Calculated properties

Hf3S4Se2 (C2/m) by r2SCAN+D3(BJ) (remark: doubtful) → conduction-band effective mass 0.58 m_e
Hf2SSe3 (Pm), sheet, 1 layer by rev-vdW-DF2 → conduction-band effective mass 0.33 m_e
TiS3, sheet by r2SCAN+D3(BJ)-ATM → conduction-band effective mass 0.62 m_e
InGaS2 (P-3m1), sheet, number of layers: 1 by PBE+D3 → conduction-band effective mass 0.22 m_e
Zn4TeSSe2 (Pm) by PW91 → conduction-band effective mass 0.11 m_e
GaBP2 (P3m1) by PBEsol (remark: doubtful: the gap is so narrow that the bands may be inverted) → conduction-band effective mass 0.32 m_e
Cd6S3Te2Se (P31m) by PBE → conduction-band effective mass 0.07 m_e
Ag4BrClI2 (I4mm) by LDA → conduction-band effective mass 0.18 m_e
Al2ZrO5 (Cmcm) by mBJ → conduction-band effective mass 4.45 m_e
Hf2ZrS4Se2 (C2/m), sheet, 2 layers by vdW-DF-cx (remark: doubtful) → conduction-band effective mass 0.45 m_e
HfZrCl8 (P2) by r2SCAN+rVV10 (remark: doubtful) → conduction-band effective mass 6.29 m_e
YIn2AlO6 (R3) by PBE → conduction-band effective mass 0.31 m_e